ωB97X-D3(BJ) predicts that gaseous TaO2(OH) (name: hydroxodioxotantalum) has a smallest tantalum–oxygen internuclear separation (central atom to ligand) of 1.735 angstrom, a maximum Ta–O distance (central atom to ligand) of 1.923 angstrom, a smallest angle subtended at tantalum by two bonded oxygen atoms of 109 ° and a largest angle subtended at Ta by two O atoms of 112 °.